Mg4Mn4Si3Ge (space group I4mm), +1.5% uniaxial strain along [110] / HISS (remark: not the ground state; doubtful) / volume: 18.7 Å³ per atom